Calculated properties

Task: estimate the DFT-r2SCAN result for a 2D form of S1 Sn1 (remark: doubtful: it relaxed to a cell whose proportions differ from the given one's by over 8%).
Answer: electron affinity χ 3.1 eV